AgAlSe2 [P3m1], +1.5% uniaxial strain along [1-100] | HSE | calculated E_g 1.86 eV; vs expt.: unstrained AgAlSe2 (chalcopyrite, I-42d): band gap = 2.55 eV
BaMgCu2P2 [P-3m1], +0.5% biaxial strain in the (11-20) plane | GGA-PBEsol (remark: without LO-TO splitting) | highest optical phonon frequency at Γ 280 cm-1
Ba2CuO3 [Immm] | PBEsol+DMFT | largest paramagnetic-state d-shell local moment at long times 0.050 μ_B | largest instantaneous d-shell magnetic moment 0.689 μ_B | quasiparticle mass enhancement 1/Z 1.196
CsRbMg2Sb2 [P4mm] | PET-OMAD-S (machine-learned potential) | shear modulus (VRH average) 11.70 GPa | VRH Young's modulus 29.27 GPa | elastic constant C11 43.17 GPa | elastic constant C12 8.47 GPa | elastic constant C13 12.28 GPa | elastic constant C33 26.77 GPa
Zn3Al [I4/mmm] | HSE | calculated E_g 0.00 eV
Ti2WSi2 [P4/mbm] | GGA-PBEsol | DOS near E_F (about ±0.2 eV) 0.403 states/eV per atom | shear modulus (VRH average) 126.2 GPa | VRH Young's modulus 310.8 GPa | elastic constant C11 387.3 GPa | elastic constant C12 141.3 GPa | elastic constant C13 117.9 GPa
YNi2Zn [P63/mmc] | GGA-PBEsol | DOS near E_F (about ±0.2 eV) 0.546 states/eV per atom | shear modulus (VRH average) 43.32 GPa | VRH Young's modulus 113.4 GPa | elastic constant C11 189.3 GPa | elastic constant C12 98.19 GPa | elastic constant C13 57.14 GPa
In2GaAlAs4 [P-4m2], on the lattice of In2GaAlSb4 | BEEF-vdW (remark: without LO-TO splitting) | highest optical phonon frequency at Γ 270 cm-1
Zr7NbPd2 [Amm2] | GGA-PBEsol | DOS near E_F (about ±0.4 eV) 1.145 states/eV per atom | highest Γ-point phonon frequency of the simulation cell 216.7 cm-1
ScAg3As2O8 [C2/m], +1% uniaxial strain along [010] | TM | total energy per atom referenced to zero strain 0.380 meV atom⁻¹ | uniaxial normal stress (compression negative) 1.127 GPa
Ca2Zn2GeSn [P-6m2] | GGA-PBEsol | DOS near E_F (about ±0.2 eV) 0.194 states/eV per atom | shear modulus (VRH average) 35.26 GPa | VRH Young's modulus 84.86 GPa | elastic constant C11 133.4 GPa | elastic constant C12 37.06 GPa | elastic constant C13 31.73 GPa
MgPb3Se3Te [R3m] | r2SCAN+SOC | ΔH_f -0.62 eV/atom
MgZr3P [Pm-3m] | HSE | ΔH_f -0.45 eV/atom
orthorhombic CsPbBr3, +1.6% uniaxial strain along [001], other dimensions held | HISS | calculated E_g 4.03 eV
Ir2PtNiAl2 [P4mm] | GGA-PBEsol | DOS near E_F (about ±0.2 eV) 0.758 states/eV per atom | shear modulus (VRH average) 98.89 GPa | VRH Young's modulus 261.5 GPa | elastic constant C11 343.2 GPa | elastic constant C12 174.6 GPa | elastic constant C13 214.7 GPa
LaNiBi [F-43m], +3.6% shear strain between [001] and [110] | PBEsol+DMFT | largest paramagnetic-state d-shell local moment at long times 0.022 μ_B | largest instantaneous d-shell magnetic moment 0.956 μ_B
Sn2PbSi [P-6m2], on the lattice of Sn2GeSi | HSE | calculated E_g 0.00 eV
In2Ga4P3Sb3 [P3m1] | r²SCAN | lowest optical phonon frequency at Γ (imaginary shown as negative) 31.09 cm-1
TiPtSi [F-43m] | HISS | calculated E_g^dir 2.915 eV
Hf2MoSi6 [C222] | HISS | DOS near E_F (about ±0.2 eV) 0.183 states/eV per atom
TiIrPt [P63/mmc] | HSE | DOS near E_F (about ±0.2 eV) 0.446 states/eV per atom
half-Heusler TiIrAs [F-43m], +1% biaxial strain in the (001) plane, other dimensions held | DFT-LDA | total energy per atom referenced to zero strain 3.508 meV atom⁻¹ | average of the two in-plane principal stresses (tension taken as positive) 4.038 GPa
MoPtNi2 [I4/mmm] | WC (remark: doubtful: it includes the strain energy of another functional's geometry) | relative total energy (I-4m2 phase taken as zero) 54.43 meV atom⁻¹
CsBe4P3 [P4/mmm], +1% uniaxial strain along [100] | r²SCAN (remark: without LO-TO splitting) | highest optical phonon frequency at Γ 612 cm-1